DFT results

## Ca<sub>7</sub>Ga<sub>16</sub>TeSe<sub>16</sub>S<sub>16</sub> (No. 3)
r2SCANh results
theoretical band gap: 2.92 eV

## Ra2MgO2F2 (I4/mmm)
HSE06 results
theoretical band gap: 4.19 eV

## Mg<sub>15</sub>Hf<sub>16</sub>GeN<sub>32</sub> (No. 115)
r2SCANh results
theoretical band gap: 0.10 eV

## Bi<sub>2</sub>In<sub>4</sub>S<sub>9</sub> (No. 11)
HSE06+D3 results
theoretical band gap: 2.53 eV

## K<sub>4</sub>NaInS<sub>4</sub> (No. 23)
HSE06 results
theoretical band gap: 3.54 eV

## CsTlMgSnO<sub>4</sub> (No. 146)
HSE06 results
theoretical band gap: 4.14 eV

## Sr2NiO3 (Immm)
DD-r2SCANH with spin-orbit coupling results
theoretical band gap: 3.27 eV

## ScMg<sub>5</sub> (No. 164)
r²SCAN results
theoretical band gap: 0.00 eV

## lutetium orthoborate (LuBO<sub>3</sub>) (No. 62)
HSE06 results
theoretical band gap: 6.61 eV

## Ti(SO<sub>4</sub>)(OH)<sub>2</sub> (No. 62)
r²SCAN results
theoretical band gap: 3.29 eV

## NbW<sub>2</sub>S<sub>5</sub>Cl (No. 6)
HSE06+D3 results
theoretical band gap: 1.28 eV

## Rb<sub>31</sub>Ga(BF<sub>4</sub>)<sub>2</sub>Br<sub>24</sub>Cl<sub>6</sub> (No. 160)
r2SCAN+rVV10 results
theoretical band gap: 4.16 eV

## NbO(AsO4) (P4/n)
an optimally tuned hybrid with spin-orbit coupling results
theoretical band gap: 5.46 eV

## NbRuBi (No. 216)
HSEsol results
theoretical band gap: 1.06 eV

## CdTeI6 (R-3)
HSE06 results
theoretical band gap: 1.84 eV

## Ca<sub>2</sub>Be<sub>3</sub>SnAs<sub>4</sub> (No. 166)
r2SCAN+rVV10 results
theoretical band gap: 0.08 eV

## Ca<sub>2</sub>BiI (No. 166), start: r²SCAN
GW (G₀W₀@r2SCAN) results
theoretical band gap: 1.98 eV

## Cr<sub>2</sub>VMo<sub>2</sub>O<sub>12</sub> (No. 60)
HSE06 results
theoretical band gap: 0.00 eV

## V<sub>3</sub>Ni<sub>10</sub>Ga (No. 12)
HSE06 results
theoretical band gap: 0.00 eV

## CaO2 (C2/c)
r²SCAN results
theoretical band gap: 3.71 eV

## Cu<sub>2</sub>PoO<sub>4</sub> (No. 88)
r2SCAN+U results
theoretical band gap: 1.58 eV

## NbOsAs (No. 216)
r²SCAN results
theoretical band gap: 0.47 eV

## Hf<sub>5</sub>B<sub>12</sub> (No. 166)
r²SCAN results
theoretical band gap: 0.00 eV

## Ti<sub>7</sub>C<sub>6</sub>Te (No. 194)
PBEsol results
theoretical band gap: 0.00 eV

## K<sub>4</sub>Bi<sub>2</sub>H (No. 135)
HSE06 results
theoretical band gap: 0.00 eV

## Sc<sub>4</sub>Sn<sub>3</sub>O<sub>12</sub> (No. 2)
DD-r2SCANH with spin-orbit coupling results
theoretical band gap: 5.83 eV

## TlMo(PO<sub>4</sub>)<sub>3</sub> (No. 148)
HSE06 results
theoretical band gap: 2.95 eV

## CsGaTeS (No. 15)
HSE06 results
theoretical band gap: 3.09 eV

## NaLiMgSiTe4 (Pc)
HSE06 results
theoretical band gap: 2.69 eV

## Sc<sub>4</sub>C<sub>3</sub> (No. 166)
HSE06 results
theoretical band gap: 0.23 eV

## BaWO4 (P21/c)
r²SCAN results
theoretical band gap: 4.11 eV

## L-antimony(III) oxide fluoride
rev-vdW-DF2 results
theoretical band gap: 3.25 eV